ZrSnTe (space group P4/nmm, No. 129) by DFT (r2SCAN) (remark: may be too low, without LO-TO splitting) => highest lattice vibrational frequency 212 1/cm
HfP2S6 (space group Fdd2, No. 43) by r2SCAN+rVV10 => highest lattice vibrational frequency 620 1/cm, average phonon frequency 271 1/cm, Debye temperature from the mean phonon frequency 520 K, widest gap in the phonon density of states 102 1/cm, ZPE 50.4 meV/atom, heat capacity per unit mass at constant volume and 298 K 0.435 J g⁻¹ K⁻¹
Ag2SnF7 (space group C2/c, No. 15) by DFT (r2SCAN) => highest lattice vibrational frequency 573 1/cm, maximum ωLO(Γ) 571 1/cm, average phonon frequency 242 1/cm, Debye temperature from the mean phonon frequency 464 K, widest gap in the phonon density of states 25 1/cm, ZPE 45.0 meV/atom
Sr2GeTe2S2 (space group P2_1/m, No. 11) by r2SCAN+rVV10 => highest lattice vibrational frequency 395 1/cm, maximum ωLO(Γ) 395 1/cm, average phonon frequency 146 1/cm, Debye temperature from the mean phonon frequency 280 K, widest gap in the phonon density of states 84 1/cm, ZPE 27.2 meV/atom
Ni3P (space group Cmcm, No. 63) by DFT (r2SCAN) => highest lattice vibrational frequency 448 1/cm, average phonon frequency 237 1/cm, Debye temperature from the mean phonon frequency 454 K, widest gap in the phonon density of states 34 1/cm, ZPE 44.0 meV/atom, heat capacity per unit mass at constant volume and 298 K 0.427 J g⁻¹ K⁻¹
Sc2InIrO8 (space group Cmmm, No. 65) by DFT (r2SCAN) (remark: may be too low, without LO-TO splitting) => highest lattice vibrational frequency 784 1/cm
InO(OH) (space group Pmn2_1, No. 31) by DFT (r2SCAN) => highest lattice vibrational frequency 2818 1/cm, maximum ωLO(Γ) 2818 1/cm, average phonon frequency 664 1/cm, Debye temperature from the mean phonon frequency 1275 K, widest gap in the phonon density of states 1334 1/cm, ZPE 123.6 meV/atom
Ga2Se2S (space group I4_1md, No. 109) by r2SCAN+rVV10 => highest lattice vibrational frequency 403 1/cm, maximum ωLO(Γ) 401 1/cm, average phonon frequency 179 1/cm, Debye temperature from the mean phonon frequency 343 K, widest gap in the phonon density of states 81 1/cm, ZPE 33.2 meV/atom
CrNb4S8 (space group P6_3/mmc, No. 194) by DFT (r2SCAN) => highest lattice vibrational frequency 408 1/cm, average phonon frequency 268 1/cm, Debye temperature from the mean phonon frequency 514 K, widest gap in the phonon density of states 21 1/cm, ZPE 49.8 meV/atom, heat capacity per unit mass at constant volume and 298 K 0.411 J g⁻¹ K⁻¹
LiSiB6 (space group Cmce) by DFT (r2SCAN) => highest lattice vibrational frequency 991 1/cm, average phonon frequency 610 1/cm, Debye temperature from the mean phonon frequency 1170 K, widest gap in the phonon density of states 0 1/cm, ZPE 113.4 meV/atom, heat capacity per unit mass at constant volume and 298 K 1.05 J g⁻¹ K⁻¹
SrRuF6 (space group P-1, No. 2) by DFT (r2SCAN) => highest lattice vibrational frequency 673 1/cm, maximum ωLO(Γ) 672 1/cm, average phonon frequency 278 1/cm, Debye temperature from the mean phonon frequency 533 K, widest gap in the phonon density of states 149 1/cm, ZPE 51.7 meV/atom
CuMg2GaSe4 (space group I-42m) by DFT (r2SCAN) => highest lattice vibrational frequency 342 1/cm, maximum ωLO(Γ) 342 1/cm, average phonon frequency 172 1/cm, Debye temperature from the mean phonon frequency 331 K, widest gap in the phonon density of states 32 1/cm, ZPE 32.1 meV/atom
Ca4Al6O12S (space group I-43m) by DFT (r2SCAN) => highest lattice vibrational frequency 915 1/cm, maximum ωLO(Γ) 910 1/cm, average phonon frequency 422 1/cm, Debye temperature from the mean phonon frequency 809 K, widest gap in the phonon density of states 42 1/cm, ZPE 78.4 meV/atom
LaAlSe2 (space group Pm, No. 6) by DFT (r2SCAN) => highest lattice vibrational frequency 346 1/cm, maximum ωLO(Γ) 342 1/cm, average phonon frequency 155 1/cm, Debye temperature from the mean phonon frequency 297 K, widest gap in the phonon density of states 30 1/cm, ZPE 28.8 meV/atom
Cr3Se3S (space group Cm, No. 8) by DFT (r2SCAN) => highest lattice vibrational frequency 320 1/cm, average phonon frequency 186 1/cm, Debye temperature from the mean phonon frequency 356 K, widest gap in the phonon density of states 8 1/cm, ZPE 34.5 meV/atom, heat capacity per unit mass at constant volume and 298 K 0.382 J g⁻¹ K⁻¹
alpha-BBO (BaB2O4) by DFT (r2SCAN) => highest lattice vibrational frequency 1536 1/cm, average phonon frequency 562 1/cm, Debye temperature from the mean phonon frequency 1079 K, widest gap in the phonon density of states 188 1/cm, ZPE 104.6 meV/atom, heat capacity per unit mass at constant volume and 298 K 0.476 J g⁻¹ K⁻¹
MnRhAsO6 (space group P-31c, No. 163) by r2SCAN+U (remark: has imaginary modes; may be too low, without LO-TO splitting) => highest lattice vibrational frequency 673 1/cm
Ag6RhF12 (space group R-3, No. 148) by DFT (r2SCAN) (remark: may be too low, without LO-TO splitting) => highest lattice vibrational frequency 533 1/cm
Ca2AlF8 (space group C2/m, No. 12) by DFT (r2SCAN) (remark: may be too low, without LO-TO splitting) => highest lattice vibrational frequency 671 1/cm
Cs4Zn3F10 (space group Cmce) by DFT (r2SCAN) => highest lattice vibrational frequency 478 1/cm, average phonon frequency 188 1/cm, Debye temperature from the mean phonon frequency 361 K, widest gap in the phonon density of states 11 1/cm, ZPE 35.0 meV/atom, heat capacity per unit mass at constant volume and 298 K 0.422 J g⁻¹ K⁻¹
ZrRhAs (space group F-43m) by DFT (r2SCAN) => highest lattice vibrational frequency 259 1/cm, maximum ωLO(Γ) 259 1/cm, average phonon frequency 177 1/cm, Debye temperature from the mean phonon frequency 340 K, widest gap in the phonon density of states 0 1/cm, ZPE 33.0 meV/atom
Cs3Sr2USe6 (space group C2/m, No. 12) by r2SCAN+rVV10 => highest lattice vibrational frequency 203 1/cm, maximum ωLO(Γ) 200 1/cm, average phonon frequency 104 1/cm, Debye temperature from the mean phonon frequency 200 K, widest gap in the phonon density of states 0 1/cm, ZPE 19.3 meV/atom
Cs2PtI6 (space group Fm-3m, No. 225) by r2SCAN+rVV10 => highest lattice vibrational frequency 179 1/cm, maximum ωLO(Γ) 179 1/cm, average phonon frequency 79 1/cm, Debye temperature from the mean phonon frequency 152 K, widest gap in the phonon density of states 30 1/cm, ZPE 14.7 meV/atom
B6As (space group R-3m, No. 166) by DFT (r2SCAN) => highest lattice vibrational frequency 1034 1/cm, average phonon frequency 651 1/cm, Debye temperature from the mean phonon frequency 1249 K, widest gap in the phonon density of states 41 1/cm, ZPE 121.1 meV/atom, heat capacity per unit mass at constant volume and 298 K 0.610 J g⁻¹ K⁻¹; vs experiment: Debye temperature = 940 K (boron carbide type, rhombohedral, from elastic constants, from sound velocities)
V8N (space group P4_2/mnm, No. 136) by DFT (r2SCAN) => highest lattice vibrational frequency 722 1/cm, average phonon frequency 273 1/cm, Debye temperature from the mean phonon frequency 523 K, widest gap in the phonon density of states 166 1/cm, ZPE 50.7 meV/atom, heat capacity per unit mass at constant volume and 298 K 0.455 J g⁻¹ K⁻¹
ordered InAs0.5P0.5 (space group P-4m2, No. 115) by r2SCAN+rVV10 => highest lattice vibrational frequency 329 1/cm, maximum ωLO(Γ) 324 1/cm, average phonon frequency 176 1/cm, Debye temperature from the mean phonon frequency 338 K, widest gap in the phonon density of states 59 1/cm, ZPE 32.8 meV/atom
AuIn3O6 (space group P-1, No. 2) by DFT (r2SCAN) => highest lattice vibrational frequency 686 1/cm, maximum ωLO(Γ) 686 1/cm, average phonon frequency 328 1/cm, Debye temperature from the mean phonon frequency 630 K, widest gap in the phonon density of states 18 1/cm, ZPE 61.1 meV/atom
Mg2CrV3O8 (space group R-3, No. 148) by r2SCAN+U => highest lattice vibrational frequency 709 1/cm, maximum ωLO(Γ) 709 1/cm, average phonon frequency 403 1/cm, Debye temperature from the mean phonon frequency 773 K, widest gap in the phonon density of states 34 1/cm, ZPE 75.0 meV/atom
Ti2GeSi (space group P21/m) by DFT (r2SCAN) (remark: may be too low, without LO-TO splitting) => highest lattice vibrational frequency 460 1/cm
MnGaMoO6 (space group P4_2nm, No. 102) by r2SCAN+U => highest lattice vibrational frequency 797 1/cm, average phonon frequency 406 1/cm, Debye temperature from the mean phonon frequency 779 K, widest gap in the phonon density of states 9 1/cm, ZPE 75.5 meV/atom, heat capacity per unit mass at constant volume and 298 K 0.511 J g⁻¹ K⁻¹
CrS2 (space group R3m) by r2SCAN+rVV10 => highest lattice vibrational frequency 464 1/cm, average phonon frequency 286 1/cm, Debye temperature from the mean phonon frequency 549 K, widest gap in the phonon density of states 6 1/cm, ZPE 53.2 meV/atom, heat capacity per unit mass at constant volume and 298 K 0.544 J g⁻¹ K⁻¹
Li2CuW2O8 (space group P-1, No. 2) by DFT (r2SCAN) => highest lattice vibrational frequency 945 1/cm, maximum ωLO(Γ) 945 1/cm, average phonon frequency 392 1/cm, Debye temperature from the mean phonon frequency 751 K, widest gap in the phonon density of states 10 1/cm, ZPE 72.8 meV/atom